Calculated properties

fluorite calcium fluoride, pair made of a hydrogen interstitial defect and a fluorine vacancy (Hᵢ–V_F), charge 0 / DFT-r2SCAN (remark: such values missed their lab check, which had only other elements; the H fills the vacancy) / initial-state Ca 2p binding-energy shift from the perfect crystal (mean over 4 atoms 2.4 Å from the defect's centre) -0.03 eV / initial-state F 1s binding-energy shift from the perfect crystal (mean over 6 atoms 2.7 Å from the defect's centre) 0.03 eV / initial-state F 1s binding-energy shift from the perfect crystal (mean over 5 atoms 3.8 Å from the defect's centre) 0.00 eV
ZrO₂ in the monoclinic P21/c phase with cation-site fractions of 6.25% Al and 3.12% Si and a compensating O-site vacancy fraction of 1.56%, stress-free, one quasi-random Zr29Al2SiO63 cell / DFT-HSE06 (remark: not checked against measurements) / mean optical permittivity 4.35